Simulation summary

Crystal; Case; Functional; Remark; Mean length of the stretching bonds [Å]
adsorbate-free α-Al2O3(0001); band of the Hf-Cl stretch of Cl bonded to Hf (one mode per cell) at the reacting site after the step HfCl4 → HfCl3* + Cl*, 1.4 nm² cell; rev-vdW-DF2; the product may have lower forms; 2.327